Calculated properties

Task: estimate the r²SCAN result for monoclinic K3SrAc2O6 (space group C2/m, No. 12).
Answer: magnetic moment per atom 0.08 μB/atom

Q: What does r²SCAN give for trigonal Ca2La2Y (space group P-3m1, No. 164)?
A: The magnetic moment per atom is 0.00 μB/atom.

Task: estimate the r²SCAN result for tetragonal Sc2Co5SnSi2 (space group P4/mbm, No. 127).
Answer: magnetic moment per atom 0.23 μB/atom

Q: What does r²SCAN give for cubic NiCoCr4S8 (space group F-43m, No. 216)?
A: The magnetic moment per atom is 0.50 μB/atom.